DFT results

At the r2SCAN on r2SCAN+rVV10 geometries level, one He atom in amorphous Si30B8O72 (borosilicate glass, 4 B : 15 Si) (lowest-energy interstitial site of one cell, centre 3.09 Å from the nearest pristine host atom, shortest contact with the host He···O 3.10 Å) (remark: not checked against measurements; the glass is a bond-switching model) shows an incorporation energy E_inc (free-gas reference, negative means bound) of -0.01 eV.
According to DFT-HSE06, a zinc-on-gallium antisite complexed with a lithium-on-zinc substitution (ZnGa–LiZn) in InGaZnO4 [P2/m, No. 10] (Ga and Zn ordered in rows, charge -1, spin 1/2, about C1 symmetry, nucleus: O with 2 Ga at 1.85 to 1.90 Å and 1 Zn at 1.99 Å, 2.83 Å from the atom with the most spin) has a ¹⁷O A_iso of -4.50 MHz, an axial component of the ¹⁷O hyperfine tensor, (A∥ − A_iso)/2 of -5.08 MHz, an oxygen-17 quadrupole coupling constant (QCC) of 5.85 MHz, a η_EFG of 0.59, a spin density integrated over the atom's Voronoi cell of 0.025 electrons and a site-projected net spin of s character (PAW sphere) of 0.001 electrons.
According to optB86b-vdW on r2SCAN geometries, gold diffusion by exchange with a vacancy in RhSi [Pnma, No. 62] (at a Si lattice site with a paired Si vacancy, cell axes ordered b < a < c) (remark: not checked against measurements) has a solute–vacancy binding energy (positive = attractive) of 0.52 eV.
At the r2SCAN-D4//ωB97X-D3(BJ) level, the gas-phase ligand exchange WOCl4 + Ga(CH3)3 → WO(CH3)Cl3 + Ga(CH3)2Cl (remark: not checked against measurements) shows an enthalpy change from reactants to products at 298 K of -43.2 kJ mol⁻¹.